{"formula": "reaction Mo(NH2)Cp2* → MoCp2(NH)* + H* on Mo/N-terminated β-Mo2N(001)", "xc": "rev-vdW-DF2", "N-H distance in the transition state (breaking bond) [Å]": 1.40, "magnitude of the transition state's imaginary frequency (rigid slab) [cm-1]": 1305, "net Bader charge on the adsorbate in the transition state [e]": -1.01, "zero-point correction to the forward barrier [eV]": -0.21}